Computed values

Within r2SCAN+rVV10, PtIn<sub>2</sub>Bi<sub>2</sub>Se<sub>2</sub> (space group C2/m) is found to have a modulus of rigidity (G) of 21.7 GPa, a Young's modulus of 57.7 GPa, a negative ratio of transverse to axial strain of 0.33, a mass density of 8.96 g/cc, a bulk modulus of elasticity of 54.2 GPa and a universal anisotropic index of 1.2.
La<sub>2</sub>MgIr<sub>4</sub>Ga<sub>3</sub> (space group P-4m2) was studied in DFT-r2SCAN, where its partial DOS of La 5d states at E<sub>F</sub> per eV and La atom equals 0.47, its partial DOS of La 4f states at E<sub>F</sub> per eV and La atom equals 0.057, its partial DOS of Ir 5d states at E<sub>F</sub> per eV and Ir atom equals 0.33, its partial DOS of Ga 4s states at E<sub>F</sub> per eV and Ga atom equals 0.060 and its partial DOS of Ga 4p states at E<sub>F</sub> per eV and Ga atom equals 0.34.
Within DFT-r2SCAN, Zr10Ge6C (space group P-31m) is found to have an ε′(633 nm) of 9.1 and an Im(ε) at 633 nm of 18.
Ag2MnGaS4 (space group I-4) was studied in DFT-r2SCAN, where its V/N equals 21.6 A^3/atom.
Within r2SCAN+rVV10, Au2SeS (space group Cm) is found to have a modulus of rigidity (G) of 12.5 GPa, a Young's modulus of 33.3 GPa, a negative ratio of transverse to axial strain of 0.33, a mass density of 9.32 g/cc, a bulk modulus of elasticity of 27.6 GPa and a universal anisotropic index of 5.3.
lithium metatantalate (space group Cmcm) was studied in DFT-r2SCAN, where its mass density equals 7.24 g/cc. Measurements on LiTaO3 (trigonal, R3c) find a density of 7.45 g/cm³ (single crystal, 298 K).
Within DFT-r2SCAN, RaMg<sub>2</sub>S<sub>3</sub> (space group Immm) is found to have an electron effective mass along the a axis of 0.34 mₑ, a c-axis electron effective mass of 0.52 mₑ and a b-axis electron effective mass of 0.60 mₑ.
Sr<sub>2</sub>Au<sub>6</sub>SnSi (space group Pmmn) was studied in DFT-r2SCAN, where its EFG tensor eigenvalue V<sub>zz</sub> for Sr equals -2.73 ×10²¹ V/m², its η<sub>Q</sub>(Sr) equals 0.03, its magnitude of the Sr quadrupole coupling constant equals 20.1 MHz, its highest NQR transition frequency for Sr equals 3.35 MHz, its EFG tensor eigenvalue V<sub>zz</sub> for Sn equals -5.14 ×10²¹ V/m² and its η<sub>Q</sub>(Sn) equals 0.56.
Within r2SCAN+rVV10, C6H26N4O10S2 (space group P-1) is found to have an EFG tensor eigenvalue V<sub>zz</sub> for S of -0.88 ×10²¹ V/m², a η<sub>Q</sub>(S) of 0.38, a magnitude of the S quadrupole coupling constant of 1.48 MHz and a highest NQR transition frequency for S of 0.759 MHz.
Within DFT-r2SCAN, PdAuGa (space group P-62m) is found to have a formation energy of -0.44 eV per atom.
YCoB<sub>4</sub> (space group Pbam) was studied in DFT-r2SCAN, where its C<sub>11</sub> equals 512 GPa, its C<sub>12</sub> equals 83.7 GPa, its C<sub>13</sub> equals 72.3 GPa, its C<sub>22</sub> equals 512 GPa, its C<sub>23</sub> equals 80.4 GPa and its C<sub>33</sub> equals 348 GPa.
Within DFT-r2SCAN, LiCa<sub>4</sub>F<sub>10</sub> (space group C2/m) is found to have a μ_0M_s of 0.061 T.